{"formula": "Rh2In3", "sg": "P-3m1, No. 164", "case": "at p = 4 GPa", "xc": "r2SCAN meta-GGA", "remark": "without LO-TO splitting", "highest phonon wavenumber at q = 0 (without LO–TO splitting) [cm⁻¹]": 208}
{"formula": "Cu3Au-type Pt3In", "case": "uniaxial strain ε = +1.5% along [111]", "xc": "PET-OMAD-S (machine-learned potential)", "remark": "without LO-TO splitting", "highest phonon wavenumber at q = 0 (without LO–TO splitting) [cm⁻¹]": 184}
{"formula": "NbN (niobium nitride)", "sg": "I4_1md, No. 109", "case": "(001) plane strained biaxially by -2.4%", "xc": "mBJ", "remark": "doubtful: the gap is so narrow that the bands may be crossed or inverted", "theoretical minimum direct band gap [eV]": 1.014}
{"formula": "Sc3AlO", "sg": "P6_3/mmc, No. 194", "xc": "MACE-MPA-0 (machine-learned potential)", "bulk modulus B_0 [GPa]": 85}
{"formula": "AuCNS", "sg": "R3m, No. 160", "xc": "HSE06 hybrid DFT", "theoretical minimum direct band gap [eV]": 2.728}
{"formula": "NbMoN", "sg": "P4/nmm, No. 129", "xc": "AM05", "theoretical band gap E_g [eV]": 0.00}
{"formula": "AuFeI4", "sg": "I-4", "case": "on the lattice of AgFeI4", "xc": "r2SCAN meta-GGA", "magnetic moment per atom [μ_B/atom]": 0.83}
{"formula": "GaAlSeS", "sg": "P3m1, No. 156", "case": "(0001) plane strained biaxially by -3%", "xc": "DD-r²SCANH", "theoretical band gap E_g [eV]": 2.50}
{"formula": "TlAlCl2F4", "sg": "C2/m, No. 12", "xc": "PET-MAD-S 1.6 (machine-learned potential)", "formation energy per atom [eV atom⁻¹]": -2.37}
{"formula": "SrAl2S4 (strontium thioaluminate)", "sg": "I422, No. 97", "xc": "PET-OMat-S (machine-learned potential)", "remark": "without LO-TO splitting", "highest phonon wavenumber at q = 0 (without LO–TO splitting) [cm⁻¹]": 499}
{"formula": "LaPtN", "sg": "P4_2/mmc, No. 131", "xc": "BEEF-vdW", "V/N [A^3/atom]": 18.8}
{"formula": "Li7TaO6", "sg": "R3", "case": "-2.25% biaxial strain in the (11-20) plane", "xc": "HSE06 hybrid DFT", "theoretical band gap E_g [eV]": 6.09}